Computed values

compound, symmetry, case, functional, remark, result, lab value
blue gold (AuIn2), -, -, HSE06, doubtful, density of states within about 0.4 eV of the Fermi level 0.275 states/eV per atom, -
TaRuCo2, I4/mmm, "(100) surface, 7.4 Å film", PBEsol, -, mean distance to the nearest neighbour 2.489 Å; distance between the film's outermost nuclei 5.522 Å; shortest distance between two atoms 2.467 Å, -
Sn9Ge3Si8, C2, -, PBEsol, doubtful: it relaxed to a cell whose proportions differ from the given one's by over 8%, energy of mixing from Ge3Si2 and Sn3Si2 in the Imm2 structure 12.16 meV/atom, -
HfGe2(0001), P6222, 7.0 Å slab, PBEsol, -, work function 3.89 eV, -
ordered In0.625Ga0.375Te0.5Se0.5, Cm, "free-standing 2D crystal, 1-layer-thick film", r2SCAN+D3(BJ), doubtful, ionization energy 5.40 eV, -
1T-SnSe2, P-3m1, "Ti dopant on a Sn site, site fraction 1/9", r2SCAN+rVV10, -, lattice constant a 3.809 Å; lattice constant c 6.227 Å; mean distance from the doped site to its 6 nearest neighbours 2.609 Å; change in volume per atom -1.127 %, -
RbBe4As3, P4/mmm, "neutral vacant Rb site, 32-atom cell, μ_i = μ_i(pure element)", r²SCAN, -, formation energy 2.16 eV, -
MoCo2(001), Cmcm, 8.2 Å slab, WC, -, work function 4.71 eV, -
MgWPd6, P4/mmm, "neutral Pd vacancy (next to 2 Mg, 8 Pd and 2 W), 32-atom cell, from the pure elements", r2SCAN+SOC, doubtful: it includes the strain energy of another functional's geometry, formation energy 2.03 eV, -
TiTaSn, I4/mmm, "(001) surface, 21.9 Å film", TASK, -, theoretical band gap 0.00 eV, -
BiSeBr, P63mc, "free-standing 2D crystal, 4-layer", HSE12, -, theoretical band gap 1.36 eV, bulk BiSeBr (Pnma): optical gap = 1.54 eV (light polarised E perpendicular to c)
Pd2NiF8, C2/m, -, HSE06, not the ground state; doubtful, magnetic moment 0.21 μB per atom, -
Pb3Sn3S2Se4(10-10), P-3m1, 7.3 Å slab, LDA, -, ionization energy 5.17 eV, -
PdGeS, Pca21, -, r²SCAN, -, formation energy -0.50 eV per atom, -
YAuBi2, C2/m, "neutral vacant Bi site (12-fold site), supercell size: 32 atoms", LDA, -, density of states within about 0.4 eV of the Fermi level 0.398 states/eV per atom, -
VNi8, I4/mmm, -, MEAM (force field), -, bulk modulus 190 GPa, -
CaMn4Ge6, I-42m, "(001) surface, 8.7 Å film", HSE06, doubtful, work function 5.01 eV, -
CuIn6Sb2(10-10), P-62m, 20.4 Å slab, MACE-MPA-0 (machine-learned potential), -, surface energy 0.24 J/m², -
NiAu4(110), I4/m, 8.9 Å slab, PBEsol, -, surface energy 1.40 J/m², -
Nb2Cr3Al, R-3m, "neutral Al-on-Nb antisite, 24-atom cell, from the pure elements", r²SCAN, -, formation energy 0.83 eV, -
Sr2Au4AgZn3, P-4m2, "neutral vacant Zn site (4-fold site), 30-atom cell, μ_i = μ_i(pure element)", HSE06, doubtful: it includes the strain energy of another functional's geometry, formation energy 0.81 eV, -
Pb4Sn3Se2Te5, Cm, "neutral vacant Te site (site 5 of 5), 42-atom cell, μ_i = μ_i(pure element)", r²SCAN, doubtful: it includes the strain energy of another functional's geometry, formation energy 2.16 eV, -
TiCuAl3, P3m1, -, r²SCAN, -, lattice constant a 4.166 Å; lattice constant c 5.453 Å; density 3.897 g/cm³; mean distance to the nearest neighbour 2.570 Å; mean distance from Cu to its 11 nearest neighbours 2.672 Å, -
BaNiGe2, P21/m, -, PBEsol, -, lattice constant a 4.557 Å; lattice constant b 4.242 Å; lattice constant c 8.977 Å; density 6.752 g/cm³; mean distance to the nearest neighbour 2.626 Å; mean distance from Ge to its 3 nearest neighbours 2.502 Å, -
ScCoH3(100), Cmcm, 6.9 Å slab, LDA, -, electron affinity 3.14 eV, -
ordered Hf0.2Zr0.8Co, P4/mmm, "Y dopant on a Zr site (site 1 of 2), site fraction 1/16", PBEsol, "doubtful: the average over energy may be far from the value at the Fermi level itself, and can even change the other way", spin polarisation near the Fermi level -1.89 %, -
IrPTe(010), Pca21, 6.1 Å slab, PBEsol, -, surface energy 0.92 J/m², -
Ti5GeSi2, Ama2, "neutral Si self-interstitial, supercell size: 32 atoms", MGGAC, -, density of states within about 0.4 eV of the Fermi level 0.609 states/eV per atom, -
Y3ScAg2(110), P4/mmm, 10.1 Å slab, LDA, -, work function 2.73 eV, -
Al5As2Sb3, R3m, -, SOGGA, doubtful: it includes the strain energy of another functional's geometry, formation energy -0.12 eV per atom, -
CaZnGa3(100), I4mm, 8.3 Å slab, HSEsol, -, density of states within about 0.2 eV of the Fermi level 0.352 states/eV per atom, -
beta-V2O5, P21/m, -, r2SCAN+D3(BJ), -, hole mass (harmonic mean over directions) 2.352 m_e, -